{"formula": "β-Li3PO4", "sg": "Pmn21", "xc": "r2SCAN", "mean polar LO phonon energy [meV]": 93}
{"formula": "Ba2Cu2Cd2S5", "sg": "C2/m", "xc": "r2SCAN", "mean polar LO phonon energy [meV]": 25}
{"formula": "Cd2P3Cl", "sg": "C2/c", "xc": "r2SCAN", "mean polar LO phonon energy [meV]": 18}
{"formula": "alpha-Na2S2", "sg": "P-62m", "xc": "r2SCAN", "mean polar LO phonon energy [meV]": 30}
{"formula": "Ba3Zr2TiO9", "sg": "P-3m1", "xc": "r2SCAN", "mean polar LO phonon energy [meV]": 76}
{"formula": "Ga2TiO5", "sg": "P21", "xc": "r2SCAN", "mean polar LO phonon energy [meV]": 75}
{"formula": "RuSeS", "sg": "Pmn2_1", "xc": "r2SCAN", "mean polar LO phonon energy [meV]": 39}
{"formula": "Tb2OSeF2", "sg": "P6_3/m", "xc": "r2SCAN", "mean polar LO phonon energy [meV]": 45}
{"formula": "Cu2GaAlSe4", "sg": "I-42m", "xc": "r2SCAN", "mean polar LO phonon energy [meV]": 34}
{"formula": "La2ReO5", "sg": "I4/m", "xc": "r2SCAN", "mean polar LO phonon energy [meV]": 58}
{"formula": "ThOSe", "sg": "P4/nmm", "xc": "r2SCAN", "mean polar LO phonon energy [meV]": 42}
{"formula": "MgPdO3", "sg": "R3c", "xc": "r2SCAN", "mean polar LO phonon energy [meV]": 72}
{"formula": "cristobalite-type PON", "sg": "I2_12_12_1", "xc": "r2SCAN", "mean polar LO phonon energy [meV]": 118}
{"formula": "TaNbO5", "sg": "Cc", "xc": "r2SCAN", "mean polar LO phonon energy [meV]": 82}
{"formula": "Ba2Ca2BiPO", "sg": "I4mm", "xc": "r²SCAN+rVV10 and r²SCAN", "mean polar LO phonon energy [meV]": 27}
{"formula": "Ba2LaTaO6", "sg": "R-3", "xc": "r2SCAN", "mean polar LO phonon energy [meV]": 62}
{"formula": "SrNbSbO6", "sg": "P-31c", "xc": "r2SCAN", "mean polar LO phonon energy [meV]": 62}
{"formula": "AgMgInSe3", "sg": "Cm", "xc": "r²SCAN+rVV10 and r²SCAN", "mean polar LO phonon energy [meV]": 27}
{"formula": "PtGeSeS2", "sg": "C2/m", "xc": "r²SCAN+rVV10 and r²SCAN", "mean polar LO phonon energy [meV]": 35}
{"formula": "edgarbaileyite (Hg6Si2O7)", "xc": "r2SCAN", "mean polar LO phonon energy [meV]": 36}
{"formula": "Cu2MgSiSe2S2", "sg": "C2", "xc": "r2SCAN", "mean polar LO phonon energy [meV]": 41}
{"formula": "AuAsOS", "sg": "P2_1", "xc": "r2SCAN", "mean polar LO phonon energy [meV]": 47}
{"formula": "Sr3Ga2P4", "sg": "C2/c", "xc": "r2SCAN", "mean polar LO phonon energy [meV]": 31}
{"formula": "GaP", "xc": "r2SCAN", "mean polar LO phonon energy [meV]": 49}